Task: estimate the HSE06 result for the (211) surface plane of cubic perovskite SrGeO3 (a half layer of O termination above SrGeO, from the bulk band edges).
Answer: ionization energy 7.50 eV